{"formula": "Ba4Ga2O7", "sg": "P21/c", "xc": "HSE06", "remark": "without LO-TO splitting", "maximum zone-center phonon frequency (no LO-TO splitting) [cm^-1]": 707}
{"formula": "ilmenite-type MnO3Ti", "case": "gap: HSE06, wavelength: 589, thickness: 500", "xc": "an independent-particle absorption spectrum (r2SCAN+U, shifted to HSE06's gap)", "calculated blueshift of the optical absorption onset from the electronic band gap [eV]": 0.06, "refractive index at 589 nm": 2.35, "589 nm birefringence": 0.125, "measured": "refractive index 2.21 (pyrophanite, single crystal, at 589 nm, along c, natural mineral), size of the birefringence 0.27 (pyrophanite, at 589 nm)"}